Simulation summary

| Compound | System | Theory | Remark | Quadrupole coupling C_Q of ¹⁷O [MHz] | Field-gradient asymmetry η |
|---|---|---|---|---|---|
| amorphous InGaZnO4 | O atom (bonded to 2 Ga and 1 Zn; 3.67 Å from the defect) at interstitial H (charge -1; as a hydroxyl; nearest metals Zn at 2.3 Å, Ga at 2.3 Å, Ga at 2.5 Å, Ga at 2.6 Å and Zn at 2.9 Å) | DFT-r2SCAN | such values missed their lab check; a learned potential made the glass; it may ionize in a larger cell; metals trap two of the electrons, and in HSE06 such forms are almost never as stable as charge +1 | 5.41 | 0.48 |